Computed values

| crystal | symmetry | case | method | remark | calculated E_gap [eV] |
|---|---|---|---|---|---|
| BaLa2NiO5 | P4/mbm | - | PBE | - | 1.7 |
| DySI | Pmmn | - | HSE06 | 4f levels left out | 3.4 |
| ThHfO4 | I41/amd | - | r2SCAN+rVV10 | - | 4.4 |
| Sn3As4 | P-43m | - | HSE06 | - | 1.1 |
| Er4Mg3In | Im-3m | spin-restricted | PBE | 4f levels left out | 0.0 |
| CsMnWBr6 | Pmma | - | r2SCAN+U+rVV10 | - | 2.5 |
| LuAcWO6 | P-6c2 | - | r2SCAN | - | 3.5 |
| Ca3AsCl3 | Pm-3m | - | an optimally tuned hybrid with spin-orbit coupling | - | 3.6 |